Simulation summary

We ran RPBE on r²SCAN+rVV10 geometries on an MFM capacitor at V = 0 (film: Pca21 Hf0.5Zr0.5O2 (001), both electrodes: TaN (111) with Ta termination) (8 cation planes thick, ordered alloy, rock-salt TaN strained to fit the film, abrupt single-domain model, polarization counted from cubic fluorite, with 1/2 O added for each outermost cation at its top interface) (remark: not checked against measurements; an electrode reconstructed) and found that its up-minus-down polarization difference in n-type SBH, averaged over both electrodes is -0.16 eV and its energy difference between the two polarisation directions (upward minus downward) is 0.30 J/m^2.
We ran r²SCAN with HSE06 band edges on a lithium substitutional on boron in Al7BN8 (Cm) (atomically ordered alloy) (remark: a further charge may be stable) and found that its most positive stable charge state is 4 e and its lowest charge state that is stable is -2 e.
We ran r²SCAN-D4//ωB97X-D3(BJ) on an intermediate of the gas-phase ligand exchange Mo(CH2CHCH2)Cp(CO)2 + AlI3 → MoCpI(CO)2 + Al(CH2CHCH2)I2 (singlet, with both the reactant and the product bonds) (remark: not checked against measurements) and found that its ΔH_298 with respect to the isolated reactants is -25.8 kJ/mol.
When a barium substitutional on bismuth in rhombohedral dibismuth tritelluride (growth conditions chosen to minimise the dopant's formation energy, chemical potentials of -3.95 eV (Ba) and -0.28 eV (Bi) referenced to the elements) is calculated with r²SCAN+rVV10 with HSE06 band edges (remark: not checked against measurements), the formation energy at the VBM for charge state -1 is 1.34 eV and the formation energy with the Fermi level at midgap is 0.92 eV.
We ran LDA on r²SCAN+rVV10 geometries on a freestanding (110)-oriented tetragonal ZrO2 (P42/nmc) thin film with a thickness of 8 cation layers ((a, b, c) = (3.6, 3.6, 5.2) Å for indexing, 2:1 F-for-O exchange on both faces, 2 O replaced per face per 26 Å² cell) (remark: not checked against measurements; the bare film is only metastable; it may have no barrier to the lower form; only metastable) and found that its total-energy change per oxygen atom of the bare film replaced by 2 F, with uptake of HF and release of H2O (exothermic if negative) is -2.869 eV.
We ran r2SCAN meta-GGA on diffusion of interstitial beryllium in elemental tantalum (Im-3m) (remark: not checked against measurements; activation energies built on it missed their lab check) and found that its activation energy for migration in three dimensions is 0.26 eV.
We ran DFT (PBEsol) on a 3-atom Sn cluster on 4H-SiC(0001), with one H on each top Si atom (lowest form found, unreacted with the surface) (remark: the same calculation in r2SCAN+rVV10 missed its lab check; the program warned about an electronic state) and found that its Eb/n relative to isolated gas-phase atoms (positive = bound) is 2.09 eV.
We ran RPBE//r²SCAN+rVV10 on the reaction NH3(g) + Cl* → NH2* + HCl(g) (exchange with a surface group; the molecule's H atom bonds to the surface group's Cl atom, and the rest of the molecule stays on the surface) at a surface In atom on H/InN(0001), with the reaction site excluded from the H coverage (three-quarters of the surface atoms H-terminated, an adjacent In among them, A = 1.30 nm² per cell) (remark: not checked against measurements) and found that its energy of adsorption before reaction, with negative values for bound states is -1.14 eV and its reaction energy after desorption of the gaseous product, relative to the separated reactants is 0.88 eV.
When one excess Ta atom in ditantalum silicide (I4/mcm) (on a Si site, having kicked out the Si atom) is calculated with RPBE + dilute-defect thermodynamics (remark: not checked against measurements), the effective defect formation energy in the stoichiometric compound at low temperature is 7.15 eV.
When the scandium–lithium complex (Sc_{Ga}–Li_{i}) in gallium mononitride (charge +1, atom: Sc with 4 N at 2.05 to 2.08 Å, part of the defect) is calculated with HSE06 ΔSCF on r²SCAN geometries (remark: such values missed their lab check, which had only other elements), the Sc 2p BE shift referenced to the scandium-on-gallium defect with charge 0 is 0.46 eV.
When polar orthorhombic ZrO2 (space group Pca2_1) with 6.25% of the cations replaced by La and 6.25% by Nb ((001) film, -2% biaxial strain, Zr28La2Nb2O64 SQS cell, homogeneous polarization switching via Pbcm with O crossing the cation planes) is calculated with DFT (PBEsol) (remark: the same calculation in r2SCAN+rVV10 missed its lab check; real films switch at far lower fields), the theoretical intrinsic coercivity from the steepest slope of the polarization-reversal path, forward is 13.7 MV/cm and the Ec,int from the path's maximum slope, backward direction is 12.5 MV/cm.
We ran RPBE//r²SCAN+rVV10 on the reaction O-Ta(NtBu)(NEt2)2* + H2O → O-Ta(NtBu)(NEt2)(OH)* + HNEt2 (co-reactant's ligand exchange; following O-H* + Ta(NtBu)(NEt2)3 → O-Ta(NtBu)(NEt2)2* + HNEt2; the grafted Ta is bonded to one O and two OH of the surface) on hydroxylated α-Al2O3(0001), with 15.3 bridging OH per nm² (1.37 nm² cell) (remark: not checked against measurements; includes a rearrangement of the surface) and found that its energy change on reactant adsorption (adsorbed minus separated) is -0.21 eV.
We ran HSE06 hybrid DFT on a threefold-coordinated Ge with two Si and one Ge neighbours and an unpaired dangling bond, near SiO2 on relaxed Si0.75Ge0.25(001) (1.4 Å into the Si0.75Ge0.25 from interface 1, total charge +1, reaction: Ge-H + H in a bond of the channel → bare Ge + H2) (remark: one path at one site in one model; the reactants have a lower arrangement; this method missed its lab check) and found that its initial state energy (EIS) with respect to the isolated neutral DB, gaseous H2 and a hole at the Si0.75Ge0.25 valence band edge is 0.12 eV.
We ran ωB97M-V//ωB97X-D3(BJ) on the gas-phase dissociation PtCl2(tmeda)⁺ → PtCl(tmeda) + Cl⁺ (tmeda: tetramethylethylenediamine) (remark: not checked against measurements) and found that its dissociation energy D_0 is 9.31 eV.
When diffusion of interstitial indium in Ti2AlC (P6_3/mmc) is calculated with r2SCAN meta-GGA, the m_In at the TS is 0 Bohr magnetons, the saddle-point relaxation volume is 18.5 Å^3, the closest In-Al contact in the saddle-point configuration is 2.47 angstrom and the closest In-Ti contact in the saddle-point configuration is 2.80 angstrom.
We ran PBEsol on HSE06 geometries on interstitial O (charge -2; 2.6 Å into the amorphous Si3N4 from the interface; nearest its centre are O at 0.0 Å, Si at 1.6 Å and Si at 1.8 Å) in a stack of SiO2/Si3N4 stack (remark: atoms' shifts narrowly missed their lab check; one small model of the interface) and found that its defect-induced N 1s BE shift without final-state effects (one atom 2.8 Å from the defect center, higher signed value of the 2 site types there) is -0.60 eV, its change in initial-state N 1s binding energy caused by the defect at one atom 2.9 Å from its centre is -0.87 eV, its change in initial-state N 1s binding energy caused by the defect at one atom 3.0 Å from its centre is -0.89 eV, its change in initial-state Si 2p binding energy caused by the defect at one atom 3.0 Å from its centre is -0.88 eV, its mean initial-state Si 2p core-level shift (CLS) in binding energy due to the defect for 2 atoms at 3.2 Å from its centre is -0.87 eV and its change in initial-state Si 2p binding energy caused by the defect at one atom 3.3 Å from its centre is -1.33 eV.